crystal	space group	system	theory	remark	result	experiment
LiAuSb	P-43m, cubic	-	LDA	-	density 8.615 g/cm³; mean distance to the nearest neighbour 2.729 Å; lattice constant a 6.309 Å	-
AlIn3O6	R3, rhombohedral	-3% equibiaxial strain in (10-10), other strain components zero	PBE	-	calculated band gap 1.90 eV	-
HfSnS4	Cm, monoclinic	-	r2SCAN	-	formation energy -0.95 eV per atom	-
Sn2HfZrO6	P4/mmm, tetragonal	-	PBE0@PBE	-	calculated band gap 3.42 eV	-
nickel oxide (NiO)	P42/mmc, tetragonal	-	PET-OMat-S (machine-learned potential)	-	bulk modulus 141 GPa	NiO (phase not stated): bulk modulus 199 GPa (298 K, isothermal)
Cd3Y2In3	P-6m2	-	PW91	-	volume 27.5 Å³ per atom	-
Bi2InSbTe6	-	two-dimensional (2D) nanosheet, isotropic in-plane strain of +2%	HSE06	-	calculated smallest direct gap 1.252 eV	-
praseodymium nitride (PrN)	Fm-3m, cubic	+1% isotropic strain within the (001) plane	LDA	-	magnetic moment 0.89 μB per atom	-
cubic K2SnBr6	Fm-3m	-	LDA	-	volume 29.9 Å³ per atom	-
LaTeCl	P4/nmm, tetragonal	uniaxially strained by -3.6% along [110]	PBEsol+D3	-	lowest optical phonon at the zone centre (negative if imaginary) 62.22 cm⁻¹	-
La2NiO4	Fmmm, orthorhombic	+3% shear deformation between [110] and [001]	PBE	-	mean distance to the nearest neighbour 2.138 Å; shortest distance from La to its first shell of neighbours 2.333 Å; longest distance from La to its first shell of neighbours 2.837 Å	-
Li6O2ClBr	P4/mmm	-	MACE-MPA-0 (machine-learned potential)	-	lowest optical phonon at the zone centre (negative if imaginary) 100.2 cm⁻¹	-
TaMoCo4	P-6m2, hexagonal	-	PBEsol	-	density 11.96 g/cm³; mean distance to the nearest neighbour 2.436 Å; lattice constant a 4.652 Å; lattice constant c 7.596 Å; mean distance from the Mo site to its 16 nearest neighbours 2.751 Å	-
GeSiO4	P21, monoclinic	-	LDA	-	lattice constant a 4.893 Å; lattice constant b 4.920 Å; lattice constant c 6.887 Å; density 3.300 g/cm³; mean distance to the nearest neighbour 1.658 Å; β of the conventional cell 90.12 °	-
delta-titanium nitride	-	-	r2SCAN	-	density of states within about 0.2 eV of the Fermi level 0.375 states/eV per atom; mean Fermi velocity 7.853 10⁵ m/s	-
Cd2Zn6S7Se	P3m1, trigonal	-	HSE06@PBE	-	calculated band gap 2.37 eV	-
LuAgS2	I41/amd, tetragonal	+1.6% isotropic strain within the (100) plane	PBEsol	without LO-TO splitting	highest zone-center phonon 316 cm⁻¹	-
Na4Au3	Cmmm, orthorhombic	+1% equibiaxial strain in (001), other strain components zero	revPBE	-	density of states within about 0.2 eV of the Fermi level 0.259 states/eV per atom	-
BaLaMn2Sb4	I4mm, tetragonal	-	PBE	-	lattice constant a 4.436 Å; lattice constant c 22.97 Å; density 6.416 g/cm³; mean distance to the nearest neighbour 3.011 Å; shortest distance from Ba to its first shell of neighbours 3.556 Å; longest distance from Ba to its first shell of neighbours 4.436 Å	-
lithium gallate (LiGaO2)	P4/mmm, tetragonal	-	revTPSS	-	calculated band gap 0.92 eV	LiGaO2 (Pna21): band gap 5.2 eV
MoCo2	Fd-3m, cubic	-1.2% isotropic strain within the (001) plane	PBEsol	-	density 10.27 g/cm³; mean distance to the nearest neighbour 2.419 Å; shortest distance from Co to its first shell of neighbours 2.286 Å; longest distance from Co to its first shell of neighbours 2.312 Å; strain normal to the (001) plane 1.072 %	-
Mg2Hg3S4Se	R3m, rhombohedral	-	SevenNet-0 (machine-learned potential)	-	elastic constant C44 11.87 GPa	-
ZrTiSn2S8	-	two-dimensional (2D) nanosheet, isotropic in-plane strain of -1.5%	LDA	-	work function 6.54 eV	-
layered perovskite Li2La2Ti3O10	-	+1.5% equibiaxial strain in (110), other strain components zero	PET-OMat-S+D3(BJ) (machine-learned potential)	-	energy relative to the unstrained cell 4.327 meV/atom; mean in-plane stress, positive in tension 3.929 GPa	-
Nb3MoCo8	P-4m2, tetragonal	P = 12 GPa	r2SCAN	doubtful: a missing or small moment may come from starting with too little spin, or none	density of states within about 0.4 eV of the Fermi level 1.425 states/eV per atom	-
Ga2S3	Imm2	at 2 GPa	HSE06@PBE	-	calculated band gap 2.80 eV	Ga2S3 (Cc) at ambient pressure: band gap 2.8 eV
Nb2PtNiSi2	P21/m, monoclinic	-	PBE	-	formation energy -0.77 eV per atom	-
Ge3Si	P3m1, trigonal	+0.75% isotropic strain within the (0001) plane	PBEsol	-	lowest optical phonon at the zone centre (negative if imaginary) 49.80 cm⁻¹	-
Li9Sn4	P63/mmc	-	MACE-MPA-0 (machine-learned potential)	-	volume 19.0 Å³ per atom	-
TiCuSn	P63mc, hexagonal	+3% shear deformation between [1-100] and [11-20]	MACE-MPA-0 (machine-learned potential)	-	energy relative to the unstrained cell 2.913 meV/atom; shear stress 1.816 GPa	-
In2GaAlS6	P-6m2, hexagonal	-	LDA	-	calculated smallest direct gap 0.249 eV	-
6H-silicon carbide	P63mc, hexagonal	uniaxially strained by -0.5% along [11-20]	GFN1-xTB (tight binding)	doubtful	electron effective mass 0.61 electron masses	unstrained SiC (6H, P63mc): electron mass 0.61 m_e